| compound | symmetry | case | functional | remark | result |
|---|---|---|---|---|---|
| HfO2 | Pca21 | Si on Hf's site next to Zr on Hf's site, charge +1, spin 1/2, about C1 symmetry, nucleus: Zr with 7 O at 2.00 to 2.71 Å, part of the defect, 2.71 Å from the atom with the most spin | HSE06 | the isotropic part is numerically unsure by about 3 MHz; the electron may be partly the host's own; the isotropic part lacks core polarization | principal ⁹¹Zr hyperfine value (smallest in size) 1.48 MHz; principal ⁹¹Zr hyperfine value (middle in size) 2.78 MHz; principal ⁹¹Zr hyperfine value (largest in size) 2.83 MHz |
| amorphous SiO₂ with a surface OH concentration of 4.1 × 10¹⁴ cm⁻² | - | etch step (*O)2SiF2 + HF(g) + MeOH(g) → (*O)SiF3 + *OH + CH3OH(g) (HF breaking the Si-O back bond, with MeOH as the proton's relay; once the site has reacted with 1 HF), at the silicon atom that originally has 1.57 and 1.58 Å Si-F bonds and 1.60 and 1.61 Å Si-O bonds, losing the 1.61 Å bond, 1.45 nm² per cell | RPBE//r2SCAN+rVV10 | r2SCAN+rVV10 missed its lab check on barriers; a higher saddle may lie on the way; one patch of a glass that a learned potential made; one site of one small amorphous model; the surface is metastable, as it has a lower form | activation barrier (from the adsorbed state) 0.82 eV; transition-state energy (relative to the separated reactants) 0.07 eV; reverse barrier (from the adsorbed products) 0.60 eV |